r²SCAN run on FrUNbO6 (space group P41) finished: magnetization M = 0.00 μB/atom